DFT results

Calculations on SiH2CH3(ads) → SiHCH3(ads) + H(ads) on the Ru(0001) surface with RPBE//rev-vdW-DF2 (remark: a bond is so stretched that an adsorbate may be little more than its pieces) yield an energy barrier for the surface reaction from the adsorbed initial state of 0.16 eV.
With RPBE//rev-vdW-DF2, we obtain for MoO2Cl2(ads) → MoOCl2(ads) + O(ads) on the Mo(321) surface (remark: it probably has a faster way to split) an energy barrier for the surface reaction from the adsorbed initial state of 0.30 eV and a transition-state level on the energy profile, with the gas-phase reactant as zero of -3.85 eV.